Computed values

| Formula | Space group | Case | Theory | Result | lab value |
|---|---|---|---|---|---|
| Cd4TeS3 | P-43m | - | r2SCAN+rVV10 | volumetric mass density 5.13 g/cm^3; E<sub>hull</sub> (compound itself excluded from the hull) 33 meV per atom; energy of cohesion 2.82 eV per atom | - |
| IrGaSn | Cmce | - | DFT-r2SCAN | volumetric mass density 11.35 g/cm^3; energy of cohesion 4.64 eV per atom; total density of states (TDOS) at E<sub>F</sub> 0.441 per eV per atom | - |
| CsNi4Ga2Se2 | P4/mmm | no spin | DFT-PBE | volumetric mass density 6.63 g/cm^3; energy of cohesion 3.81 eV per atom; total density of states (TDOS) at E<sub>F</sub> 0.63 per eV per atom | - |
| CeZr<sub>2</sub>O<sub>6</sub> | Pmmn, #59 | - | r2SCAN+rVV10 | volumetric mass density 6.52 g/cm^3; E<sub>hull</sub> (compound itself excluded from the hull) 58 meV per atom; energy of cohesion 7.44 eV per atom | - |
| Er2MgCo2 | Cmmm | - | DFT-r2SCAN | volumetric mass density 7.58 g/cm^3; E<sub>hull</sub> (compound itself excluded from the hull) 8 meV per atom; total density of states (TDOS) at E<sub>F</sub> 0.65 per eV per atom | - |
| Ba<sub>4</sub>Pd<sub>11</sub>Cd<sub>2</sub> | R-3m, #166 | - | DFT-r2SCAN | volumetric mass density 8.70 g/cm^3; energy of cohesion 3.76 eV per atom; total density of states (TDOS) at E<sub>F</sub> 0.355 per eV per atom | - |
| V<sub>2</sub>Si<sub>2</sub>O<sub>9</sub> | Cm, #8 | - | DFT-r2SCAN | volumetric mass density 2.06 g/cm^3; energy of cohesion 6.08 eV per atom | - |
| rock-salt LuS | Fm-3m | - | DFT-PBE | volumetric mass density 8.81 g/cm^3; energy of cohesion 5.43 eV per atom; total density of states (TDOS) at E<sub>F</sub> 0.43 per eV per atom | - |
| LaTcSi | Pnma, #62 | - | DFT-r2SCAN | volumetric mass density 7.45 g/cm^3; E<sub>hull</sub> (compound itself excluded from the hull) 114 meV per atom; energy of cohesion 5.47 eV per atom; total density of states (TDOS) at E<sub>F</sub> 0.74 per eV per atom | - |
| BaSrCdF<sub>6</sub> | P3m1, #156 | - | DFT-r2SCAN | volumetric mass density 5.12 g/cm^3; E<sub>hull</sub> (compound itself excluded from the hull) 46 meV per atom; energy of cohesion 4.72 eV per atom | - |
| Li5AlO4 | Pmmn | - | DFT-r2SCAN | volumetric mass density 2.26 g/cm^3; E<sub>hull</sub> (compound itself excluded from the hull) 5 meV per atom; energy of cohesion 4.67 eV per atom | Li5AlO4 (phase not stated): density = 2.22 g/cm³ |
| CuZnAs | F-43m, #216 | - | DFT-PBE | volumetric mass density 6.55 g/cm^3; E<sub>hull</sub> (compound itself excluded from the hull) 124 meV per atom; energy of cohesion 2.53 eV per atom; total density of states (TDOS) at E<sub>F</sub> 0.13 per eV per atom | - |
| Bi<sub>7</sub>CdO<sub>6</sub>Cl<sub>11</sub> | P-1, #2 | - | DFT-r2SCAN | volumetric mass density 6.14 g/cm^3; E<sub>hull</sub> (compound itself excluded from the hull) 44 meV per atom; energy of cohesion 3.26 eV per atom | - |
| NaHgPO<sub>4</sub> | Cmcm, #63 | - | DFT-r2SCAN | volumetric mass density 5.95 g/cm^3; E<sub>hull</sub> (compound itself excluded from the hull) -29 meV per atom; energy of cohesion 4.22 eV per atom | - |
| EuSi<sub>2</sub>S<sub>2</sub> | P-3m1, #164 | - | DFT-r2SCAN | volumetric mass density 3.81 g/cm^3; energy of cohesion 4.59 eV per atom; total density of states (TDOS) at E<sub>F</sub> 0.417 per eV per atom | - |
| antiperovskite La<sub>3</sub>AlC | - | - | r2SCAN+rVV10 | volumetric mass density 5.38 g/cm^3; E<sub>hull</sub> (compound itself excluded from the hull) 41 meV per atom; energy of cohesion 5.11 eV per atom; total density of states (TDOS) at E<sub>F</sub> 0.62 per eV per atom | - |